r²SCAN+U run on PuOF2 in C2/c finished: occupation n_2p per F atom = 5.5, F 2p-band center vs. VBM (occupied states) = -3.77 eV
r²SCAN+rVV10 run on CsPb2InCl8 in P-1 finished: occupation n_5p per Cs atom = 6.0, Cs 5p-band center vs. VBM (occupied states) = -6.12 eV, occupation n_6s per Pb atom = 2.0, Pb 6s-band center vs. VBM (occupied states) = -5.83 eV, occupation n_6p per Pb atom = 1.2, occupation n_5s per In atom = 0.8
r²SCAN run on HfZrPd2Cu2Ga2 in P-4m2 finished: occupation n_5d per Hf atom = 3.1, centre of gravity of the occupied Hf 5d states with respect to the Fermi energy = -2.84 eV, occupation n_4d per Zr atom = 3.1, centre of gravity of the occupied Zr 4d states with respect to the Fermi energy = -2.57 eV, occupation n_4d per Pd atom = 9.2, centre of gravity of the occupied Pd 4d states with respect to the Fermi energy = -3.85 eV
r²SCAN run on Y5ZrIn6 in C2/m finished: occupation n_5p per In atom = 2.2, centre of gravity of the occupied In 5p states with respect to the Fermi energy = -2.27 eV